interface between Sc3Ti and amorphous HfSiO4
functional: r2SCAN meta-GGA
remark: a learned potential made the glass; this method failed a lab check: effective work function on HfO₂
EWF: 3.880 eV

interface between largely disordered CaZr and amorphous Al2O3
functional: r2SCAN meta-GGA
remark: a learned potential made the glass; this method failed its lab check
EWF: 2.888 eV